{"formula": "NaCuBr2", "sg": "P4/mmm, no. 123", "xc": "PET-MAD-S 1.6 (machine-learned potential)", "heat of formation [eV atom⁻¹]": -1.0}